Computed values

| formula | case | theory | remark | result |
|---|---|---|---|---|
| freestanding Hf0.5Zr0.5O2 membrane with (111) faces and 10 cation layers, derived from the polar oIII polymorph (Pca2_1) | polar axis along c, alternating Hf and Zr planes, 1 OH⁻ adsorbed on the positive surface and 1 H⁺ on the negative surface per 45 Å² cell | r2SCAN+rVV10 | not checked against measurements | effective CN in cation plane 1, counted from the surface toward which the polarization points 6.0; effective CN in cation plane 2, counted from the surface toward which the polarization points 6.7; effective CN in cation plane 3, counted from the surface toward which the polarization points 6.8; effective CN in cation plane 4, counted from the surface toward which the polarization points 6.8; effective CN in cation plane 5, counted from the surface toward which the polarization points 6.8; effective CN in cation plane 6, counted from the surface toward which the polarization points 6.8 |
| free-standing (210)-cut slab of Pbca TiO2 (brookite) containing 4 layers of metal atoms | 4 adsorbed HF per face per 73 Å² surface unit cell, indices based on a 9.2 × 5.4 × 5.1 Å unit cell | r2SCAN+rVV10 | not checked against measurements | ECN of cation layer 1 from each surface, averaged over the two sides 5.7; ECN of cation layer 2 from each surface, averaged over the two sides 5.7 |
| freestanding (100)-oriented film of SnO2 in the α-PbO2 structure (Pbcn, 2 cation layers thick) | orientation given in the axes of a 4.7 × 5.7 × 5.2 Å cell, both faces clean | r2SCAN+rVV10 | not checked against measurements | ECN of cation layer 1 from each surface, averaged over the two sides 4.8 |
| freestanding (110)-oriented film of GeO2 in the α-PbO2 structure (Pbcn, 2 cation layers thick) | orientation given in the axes of a 4.3 × 5.3 × 4.8 Å cell, both faces clean | r2SCAN+rVV10 | not checked against measurements | ECN of cation layer 1 from each surface, averaged over the two sides 5.3 |